SevenNet-0 (machine-learned potential) run on TaNbC2 (tantalum niobium carbide) (P-3m1) finished: single-crystal elastic constant C44 = 115.0 GPa, polycrystalline Poisson's ratio ν (Hill average) = 0.284, aggregate compressional wave velocity V_P = 6.344 km s⁻¹, transverse sound velocity v_t of the polycrystalline aggregate = 3.487 km s⁻¹, θ_D^el = 507.0 K
PET-OMAD-S (machine-learned potential) run on L10 PtZn finished: single-crystal elastic constant C44 = 80.13 GPa, polycrystalline Poisson's ratio ν (Hill average) = 0.340, aggregate compressional wave velocity V_P = 4.221 km s⁻¹, transverse sound velocity v_t of the polycrystalline aggregate = 2.081 km s⁻¹, θ_D^el = 289.0 K
PET-OMAD-S (machine-learned potential) run on intermetallic WMo2 (I4/mmm) finished: single-crystal elastic constant C44 = 91.61 GPa, polycrystalline Poisson's ratio ν (Hill average) = 0.332, aggregate compressional wave velocity V_P = 5.518 km s⁻¹, transverse sound velocity v_t of the polycrystalline aggregate = 2.765 km s⁻¹, θ_D^el = 370.8 K
PBEsol run on rock-salt SrTe (Fm-3m) finished: single-crystal elastic constant C44 = 14.88 GPa, polycrystalline Poisson's ratio ν (Hill average) = 0.246, aggregate compressional wave velocity V_P = 3.629 km s⁻¹, transverse sound velocity v_t of the polycrystalline aggregate = 2.105 km s⁻¹, θ_D^el = 210.8 K